{"compound": "decomposition of adsorbed CHCHCCHCCH to adsorbed CHCCHCCH and adsorbed CH on the Ir(100) surface", "method": "r2SCAN+rVV10//rev-vdW-DF2", "remark": "the same calculation in rev-vdW-DF2 missed its lab check", "activation barrier from the adsorbed reactant [eV]": 1.04}